First-principles data

single W atom adsorbed on Nb(100) / transition-state theory on RPBE with r²SCAN+rVV10's prefactor (remark: the same calculation in r2SCAN+rVV10 missed its lab check on barriers; the prefactor is assumed, and may be tenfold off) / adatom-surface atom exchange rate per path at 25 °C: 9.3e-20 s⁻¹ / adatom-surface atom exchange rate per path at 100 °C: 2e-13 s⁻¹ / adatom-surface atom exchange rate per path at 250 °C: 3.5e-06 s⁻¹ / adatom-surface atom exchange rate per path at 400 °C: 0.035 s⁻¹
a single Cu adatom on Cu(111) with Mo in a quarter of its top layer / transition-state theory on RPBE with PBEsol's prefactor (remark: not checked against measurements; the added element's arrangement is assumed; the prefactor is assumed, and may be tenfold off) / adatom-surface atom exchange rate per path at 25 °C: 9100 s⁻¹ / adatom-surface atom exchange rate per path at 100 °C: 450000 s⁻¹ / adatom-surface atom exchange rate per path at 250 °C: 3.8e+07 s⁻¹ / adatom-surface atom exchange rate per path at 400 °C: 4.5e+08 s⁻¹